Computed values

| Crystal | Space group | System | Functional | Volume [Å³/atom] |
|---|---|---|---|---|
| HgP2 | Pna21 | +1.5% uniaxial strain along [001] | optB88-vdW | 23.4 |
| trigonal CsLiGeF$_6$ | P312 | +1.5% (0001) biaxial strain | r²SCAN+rVV10 | 16.6 |
| monoclinic Sn$_4$S$_7$Se | Cm | - | rVV10 | 24.2 |
| orthorhombic Cr$_2$InB$_2$ | Cmmm | ε_[010] = +3%, uniaxial | SevenNet-l3i5 (machine-learned potential) | 11.5 |
| orthorhombic TiNbO$_4$ | Cmmm | - | r²SCAN | 11.1 |
| triclinic Na$_2$ScInI$_4$Br$_2$ | P-1 | - | SevenNet-l3i5 (machine-learned potential) | 39.0 |
| trigonal SrAlSi$_2$ | P-3m1 | - | PBEsol | 22.3 |
| monoclinic Ag$_2$Al$_2$SSe$_3$ | C2 | - | LDA | 22.5 |